DFT results

1. α-cristobalite SiO2 (101) with silanol number αOH = 4.9 nm⁻² (single silanols), C atom (in a molecule with no bond to the surface; bonded to 2 H, C and Si) of intact adsorbed (3-aminopropyl)triethoxysilane, areal coverage of 0.61 per square nanometer: r2SCAN ΔSCF on r2SCAN+rVV10 geometries (remark: not checked against measurements) core-level C 1s binding-energy shift (relative to C bonded to 2 H, C and Si in gaseous APTES) 0.36 eV, initial-state part of the C 1s shift (relative to C bonded to 2 H, C and Si in gaseous APTES) 0.90 eV, final-state (screening) part of the C 1s shift (relative to C bonded to 2 H, C and Si in gaseous APTES) -0.54 eV